DFT results

- monoclinic BeP₂ (space group P2₁/c, monoclinic), at 5 GPa: r2SCAN meta-GGA hole mass (harmonic mean over directions) 0.404 m_e